Calculated properties

## Ta6SnPb [F4132]
r2SCAN+SOC results
N(E) within ~0.4 eV of E_F: 0.914 states/eV per atom

## Y3PdAg2 [P4/mmm], gold substitutional on palladium (Au_{Pd}), 1/4 substitution
r2SCAN+rVV10 results
N(E) within ~0.4 eV of E_F: 0.673 states/eV per atom

## SrAgZnSi2 [I-4m2], lithium substitutional on zinc (Li_{Zn}), 1/5 substitution
DFT (PBEsol) results
substitution energy: -0.25 eV

## AlZrTaO6 [P4_2nm], (100)-oriented surface, 7.0 Å slab
DFT (PBEsol) results
CBM depth below vacuum: 4.54 eV

## L12 FePd3
DFT (PBEsol) results
N(E) within ~0.4 eV of E_F: 1.028 states/eV per atom
spin polarization P close to the Fermi level: -49.32 %
maximum site-projected spin moment: 3.329 μ_B
lab value: ordered moment = 2.7 μB (Cu3Au type, for Fe)

## Fe2Ge3 [P-4c2], neutral Ge vacancy (4-fold site), 40-atom cell
DFT (PBEsol) results
total magnetization of the cell: 3.926 μ_B
maximum site-projected spin moment: 1.694 μ_B

## Rb3Ag3As2 [R-3m]
r2SCAN meta-GGA results
remark: doubtful
direction-averaged hole mass m_h (harmonic mean): 0.892 mₑ

## YPd2Sn [Fm-3m], (110) surface, 4.7 Å film
r2SCAN meta-GGA results
remark: doubtful
N(E) within ~0.2 eV of E_F: 0.536 states/eV per atom

## Fe2NiAs [I4/mmm]
r2SCAN meta-GGA results
E_f: -0.09 eV/atom

## ordered RbCl0.8I0.2 [I4/mmm]
PET-OMat-S (machine-learned potential) results
softest optical mode frequency at q = 0 (negative if unstable): 19.85 cm^-1

## ScNiZn3 [Pm-3m], neutral zinc on the nickel site (Zn_{Ni}), 30-atom supercell
r2SCAN meta-GGA results
mean radial shift ⟨Δr⟩ of the defect's first neighbours (negative if inward): 0.050 Å
maximum change in position of a host atom: 0.052 Å

## TiIrCoSi [F-43m], (110)-oriented surface, 8.3 Å slab
DFT (PBEsol) results
remark: not the ground state
work function φ: 4.48 eV